Calculations on CsHSeO4 (P21/c) with r²SCAN shifted to the HSE06 gap yield a refractive index at 589 nm (at 49° from c) of 1.59, a refractive index at 589 nm (along b) of 1.63 and a refractive index at 589 nm (at 27° from a) of 1.63.

Calculations on C9H14N2O7 (P21) with r²SCAN+rVV10 shifted to the HSE06 gap yield a refractive index at 589 nm (along b) of 1.53, a refractive index at 589 nm (at 13° from a) of 1.67 and a refractive index at 589 nm (at 15° from c) of 1.80.

Calculations on La₂PuO₆ (Immm, #71) with r²SCAN shifted to the HSE06 gap yield a refractive index at 589 nm (along a) of 2.68, a refractive index at 589 nm (along b) of 2.65 and a refractive index at 589 nm (along c) of 2.79.

Calculations on C3H12F3N (Pnma) with r²SCAN+rVV10 shifted to the HSE06 gap yield a refractive index at 589 nm (along a) of 1.44, a refractive index at 589 nm (along b) of 1.45 and a refractive index at 589 nm (along c) of 1.44.

Calculations on NaCa₂BiCl₈ (P2/m, #10) with r²SCAN+rVV10 shifted to the HSE06 gap yield a refractive index at 589 nm (at 33° from c) of 1.86, a refractive index at 589 nm (at 33° from a) of 1.86 and a refractive index at 589 nm (along b) of 1.89.

With r²SCAN+rVV10 shifted to the HSE06 gap, we obtain for Eu₂SeAt₂ (R3̄m, #166) a refractive index at 589 nm (across c) of 2.44 and a refractive index at 589 nm (along c) of 2.58.

With r²SCAN shifted to the HSE06 gap, we obtain for Ac₂IF₅ (Immm, #71) a refractive index at 589 nm (along a) of 1.77, a refractive index at 589 nm (along b) of 1.71 and a refractive index at 589 nm (along c) of 1.81.

With r²SCAN shifted to the HSE06 gap, we obtain for Cs₃Ca₂PuO₆ (C2/m, #12) a refractive index at 589 nm (perpendicular to the ab plane) of 1.91, a refractive index at 589 nm (along a) of 1.94 and a refractive index at 589 nm (along b) of 1.95.

With r²SCAN shifted to the HSE06 gap, we obtain for RbPrHP₃O₁₀ (P1̄, #2) a refractive index at 589 nm (at 53° from b) of 1.60, a refractive index at 589 nm (at 23° from a) of 1.61 and a refractive index at 589 nm (at 37° from b) of 1.62.

Calculations on CrNb₂O₆ (C2/c, #15) with r²SCAN+U shifted to the HSE06 gap yield a refractive index at 589 nm (at 27° from c) of 2.27, a refractive index at 589 nm (along b) of 2.31 and a refractive index at 589 nm (at 37° from a) of 2.53.

Calculations on NiScON (P4/mmm, #123) with r²SCAN shifted to the HSE06 gap yield a refractive index at 589 nm (across c) of 2.94 and a refractive index at 589 nm (along c) of 2.78.

Calculations on NaTl₅I₆ (C2/m, #12) with r²SCAN shifted to the HSE06 gap+SOC yield a refractive index at 589 nm (along b) of 2.61, a refractive index at 589 nm (nearly perpendicular to the ab plane) of 2.62 and a refractive index at 589 nm (at 3° from a) of 2.64.

With r²SCAN+rVV10 shifted to the HSE06 gap, we obtain for RbTlCdCl6 (P312) a refractive index at 589 nm (across c) of 1.81 and a refractive index at 589 nm (along c) of 1.79.

Calculations on Li₃Tb₂ErSe₆ (C2/m, #12) with r²SCAN shifted to the HSE06 gap yield a refractive index at 589 nm (perpendicular to the ab plane) of 2.54, a refractive index at 589 nm (along b) of 2.69 and a refractive index at 589 nm (along a) of 2.69.

With r²SCAN+rVV10 shifted to the HSE06 gap, we obtain for MgPTe₃ (R3̄, #148) a refractive index at 589 nm (across c) of 3.89 and a refractive index at 589 nm (along c) of 3.39.

Calculations on Ni4B2S6O25 (P-3) with r²SCAN+U shifted to the HSE06 gap yield a refractive index at 589 nm (across c) of 1.68 and a refractive index at 589 nm (along c) of 1.71.

With r²SCAN+rVV10 shifted to the HSE06 gap, we obtain for TmSCl (Pmmn) a refractive index at 589 nm (along a) of 2.15, a refractive index at 589 nm (along b) of 2.26 and a refractive index at 589 nm (along c) of 2.05.

With r²SCAN+rVV10 shifted to the HSE06 gap, we obtain for C₁₅H₁₀F₂N₂O₅ (Pc, #7) a refractive index at 589 nm (at 44° from c) of 1.51, a refractive index at 589 nm (at 38° from a) of 2.02 and a refractive index at 589 nm (along b) of 2.07.

With r²SCAN+U shifted to the HSE06 gap, we obtain for Ba₂YFeO₅ (Cmc2₁, #36) a refractive index at 589 nm (along a) of 2.01, a refractive index at 589 nm (along b) of 1.99 and a refractive index at 589 nm (along c) of 1.96.

With r²SCAN shifted to the HSE06 gap, we obtain for triclinic disilver dimolybdate a refractive index at 589 nm (at 40° from c) of 2.40, a refractive index at 589 nm (at 35° from a) of 2.57 and a refractive index at 589 nm (at 8° from b) of 2.63.

With r²SCAN+rVV10 shifted to the HSE06 gap, we obtain for LaHIBr (R3m) a refractive index at 589 nm (across c) of 2.22 and a refractive index at 589 nm (along c) of 2.17.

Calculations on KCdVBr6 (C2/c) with r²SCAN+U+rVV10 shifted to the HSE06 gap yield a refractive index at 589 nm (at 14° from c) of 1.90, a refractive index at 589 nm (along b) of 1.95 and a refractive index at 589 nm (at 15° from a) of 1.96.

Calculations on LiFeV(PO4)2F2 (P1) with r²SCAN+U shifted to the HSE06 gap yield a refractive index at 589 nm (at 54° from c) of 1.74, a refractive index at 589 nm (at 26° from b) of 1.84 and a refractive index at 589 nm (at 38° from a) of 2.08.

With r²SCAN shifted to the HSE06 gap, we obtain for BiNF3 (C2/c) a refractive index at 589 nm (at 32° from a) of 1.61, a refractive index at 589 nm (at 46° from c) of 1.64 and a refractive index at 589 nm (along b) of 1.71.

Calculations on HoInSnCl₆ (P312, #149) with r²SCAN+rVV10 shifted to the HSE06 gap yield a refractive index at 589 nm (across c) of 2.04 and a refractive index at 589 nm (along c) of 1.98.

With r²SCAN+rVV10 shifted to the HSE06 gap, we obtain for Ca₃BiN (P6₃/mmc, #194) a refractive index at 589 nm (across c) of 3.66 and a refractive index at 589 nm (along c) of 3.33.

With r²SCAN shifted to the HSE06 gap, we obtain for dipotassium hexafluorozirconate (K₂ZrF₆) (Cmcm, #63) a refractive index at 589 nm (along a) of 1.52, a refractive index at 589 nm (along b) of 1.50 and a refractive index at 589 nm (along c) of 1.50. Experimentally, K2ZrF6 (monoclinic, C2/c) has a refractive index of 1.455 (at 589 nm) and a refractive index of 1.465.

Calculations on V4O3F9 (P1) with r²SCAN+U shifted to the HSE06 gap yield a refractive index at 589 nm (at 41° from a) of 1.88, a refractive index at 589 nm (at 41° from b) of 2.04 and a refractive index at 589 nm (at 44° from c) of 2.33.

With r²SCAN+rVV10 shifted to the HSE06 gap, we obtain for C₁₁H₁₅N₃O₃ (P1̄, #2) a refractive index at 589 nm (at 19° from a) of 1.53, a refractive index at 589 nm (at 34° from b) of 1.75 and a refractive index at 589 nm (at 25° from c) of 1.97.

With r²SCAN+U shifted to the HSE06 gap, we obtain for ZnFe4F12 (C2/m) a refractive index at 589 nm (perpendicular to the bc plane) of 1.57, a refractive index at 589 nm (along b) of 1.57 and a refractive index at 589 nm (along c) of 1.66.

With r²SCAN shifted to the HSE06 gap, we obtain for Na₆PtF₁₂ (P1̄, #2) a refractive index at 589 nm (at 33° from c) of 1.49, a refractive index at 589 nm (at 37° from a) of 1.69 and a refractive index at 589 nm (at 34° from b) of 3.19.

Calculations on In₃NpF₇ (Cm, #8) with r²SCAN shifted to the HSE06 gap yield a refractive index at 589 nm (nearly perpendicular to the bc plane) of 1.84, a refractive index at 589 nm (at 8° from c) of 2.01 and a refractive index at 589 nm (along b) of 2.03.